Computed values

PBE gives GaInNAs (space group R3m) ((0001)-plane biaxial strain: -3%) a unit-cell edge length a of 3.698 Å, a lattice parameter c of 19.10 Å, a mass density of 6.022 g/cm3, a mean nearest-neighbour (NN) spacing of 2.135 Å, a distance from arsenic to the closest atom in its first coordination shell of 2.384 Å and a longest As–neighbour distance in the first coordination sphere of 2.671 Å.